When the As-Al pair (As_Ge–Al_Ge) in diamond-cubic Ge (at the measured lattice, charge 0, C3v symmetry, local vibrational mode: the 2nd highest of 2, mainly a stretch of As-Al) is calculated with RPBE, the harmonic vibrational frequency (64-site supercell, single k-point) is 353 cm^-1.